{"compound": "AlGa3Zn2O8", "space_group": "R-3m, No. 166", "method": "HSE06@PBE", "theoretical lowest direct band-gap energy E_dir [eV]": 4.743}
{"compound": "HZO", "space_group": "P-4m2, No. 115", "system": "ε_biax = +3% in the (100) plane, all other strains zero", "method": "HSE", "theoretical lowest direct band-gap energy E_dir [eV]": 5.882}